Crystal & Space group & Functional & Volume [Å³/atom] \\
\hline
LuMnMoO4 & No. 74 & r2SCAN+U & 13.2 \\
Fe5Co3Al20 & No. 38 & r2SCAN & 13.8 \\
La3YO6 & No. 164 & r2SCAN & 15.8 \\
AlSnN & No. 156 & r2SCAN+rVV10 & 15.7 \\